Calculated properties

With rev-vdW-DF2, we obtain for solid Li2(C11H25N2Si)2 (C11H25N2Si has SMILES CC(C)[N-][Si](C)(C)CN1CCCCC1) (molecular crystal, sp. gr. C2/c, Z(primitive) = 2) a mean bridged Li-Li distance of 2.353 Å, a mean Li-N bond length of 2.052 Å, a shortest intermolecular H-H contact of 2.21 Å, a shortest intermolecular C-H contact of 2.96 Å and a shortest intermolecular C-C contact of 3.59 Å.